{"formula": "α-cristobalite SiO2(101) with 4.9 single silanols per nm²", "case": "C atom (in C2H6O2Sb; bonded to 3 H and C) of the adsorbed product of the step O-Sb(OEt)2* + H2O → O-Sb(OH)(OEt)* + EtOH (earlier: Sb(OEt)3 binds at O-H and loses OEt as EtOH), coverage 0.61 per nm²", "xc": "HSE06 ΔSCF on r2SCAN+rVV10 geometries", "remark": "its lab check passed, but had no case like this; the product may have lower forms; less sure, as electrons probably drifted into a level that the hole pulls down", "BE(C 1s) relative to E_vac of the surface prior to adsorption (single-line experimental calibration) [eV]": 290.57}